Computed values

Calculations on CsRb<sub>3</sub>Ge<sub>2</sub>Cl<sub>6</sub>Br<sub>2</sub> (space group #38) with PBEsol yield an enthalpy of mixing ΔH<sub>mix</sub> from the I4mm end members Cs<sub>2</sub>GeCl<sub>3</sub>Br and Rb<sub>2</sub>GeCl<sub>3</sub>Br of -0.125 meV per atom.